First-principles data

1. ordered In₀.₅Al₀.₅BP₂ (Pmm2, No. 25), magnesium substitutional on indium (MgIn), 1 in 4: DFT-LDA theoretical gap between filled and empty levels 0.000 eV
2. Bi2 Sb4 Se1 Te8 (Cm, No. 8), nanosheet, 2 layers: HSE06+D3 cleavage energy 0.28 J/m²
3. Ag2 Br6 Tc1 (R-3, No. 148): rVV10 formation energy -0.58 eV per atom
4. Ge2 Ru3 V2 (R3m, No. 160): DFT (PBEsol) density of states within about 0.2 eV of the Fermi level 0.186 states/eV per atom, shear modulus (Hill average) 85.30 GPa, Young's modulus (Hill average) 227.9 GPa, elastic constant C11 362.7 GPa, elastic constant C12 178.1 GPa, elastic constant C13 162.5 GPa
5. Co1 Fe2 Mn1 Ni6 Pd6 (I4mm, No. 107): PET-OMat-S (machine-learned potential) volume 12.9 Å³ per atom
6. KLiTa2O6 (R3): DFT (PBEsol) density 6.795 g/cm³, mean distance to the nearest neighbour 2.018 Å, lattice constant a 5.542 Å, lattice constant c 13.89 Å, mean distance from Li to its 6 nearest neighbours 2.366 Å, mean distance from K to its 6 nearest neighbours 2.696 Å
7. Bi1 Sb3 Se6 (P2₁/m, No. 11): hybrid DFT (HSE06) lattice constant a 11.92 Å, lattice constant b 4.041 Å, lattice constant c 12.74 Å, density 5.877 g/cm³, mean distance to the nearest neighbour 2.684 Å, β of the conventional cell 105.2 °
8. Ag1 Ca2, (10-10)-cut slab, about 7 Å thick: HSEsol work function 2.80 eV
9. As2 La1 Pd7 (100) surface (I4/mmm, No. 139), 6.2 Å film: hybrid DFT (HSE06) (remark: doubtful: it includes the strain energy of another functional's geometry) surface energy 1.01 J/m²
10. Mn2 Si2 Tb1 (I4/mmm, No. 139): DFT (PBEsol) (remark: not the ground state) density of states within about 0.4 eV of the Fermi level 1.761 states/eV per atom, spin polarisation near the Fermi level -69.40 %, largest spin moment on one atom 5.931 μB [experiment: ordered moment = 9 μB (for Tb)]
11. Au1 Pt1 Sn2 Sr1 (P4/nmm, No. 129): hybrid DFT (HSE06) (remark: doubtful) density of states within about 0.2 eV of the Fermi level 0.304 states/eV per atom
12. Ca1 O6 Sn1 Te1 (11-20) surface (P312, No. 149), 7.9 Å film: r2SCAN+D3(BJ)-ATM electron affinity 5.12 eV
13. Ba8 Mg1 (I4/mmm, No. 139), neutral missing barium atom (VBa) (next to 13 Ba and 1 Mg), 27-atom cell: DFT (r2SCAN) density of states within about 0.4 eV of the Fermi level 1.467 states/eV per atom
14. ordered ZrS₁.₅Se₀.₅ (Pmn2₁, No. 31): HSE06+D3 theoretical band gap 1.55 eV
15. Co1 Hf1 Ni4 (F-43m, No. 216), neutral helium interstitial defect (Heᵢ), 24-atom cell: DFT (r2SCAN) density of states within about 0.4 eV of the Fermi level 0.737 states/eV per atom, spin polarisation near the Fermi level -36.47 %, net spin moment of the cell 10.06 μB, largest spin moment on one atom 1.811 μB
16. Al8 Ge1 Ir2 (010) surface (C2/m, No. 12), 21.4 Å film: hybrid DFT (HSE06) work function 4.34 eV